First-principles data

We ran r²SCAN on Sc3PtC4 (space group Immm) and found that its average net Bader charge per Sc atom is 1.69 e, its average net Bader charge per Pt atom is -0.36 e and its average net Bader charge per C atom is -1.18 e.
When LaCo (space group R-3m) is calculated with r²SCAN+rVV10, the unscreened Drude plasma frequency ħω_p is 2.80 eV, the minimum principal-axis bare plasma energy ħω_p,min is 1.65 eV, the energy of the lowest plasmon mode is 10.67 eV, the solar absorptance at zero transmittance is 44 %, the luminous transmittance T_lum for a 10 nm thin film is 20 % and the hyperbolic window width is 0.00 eV.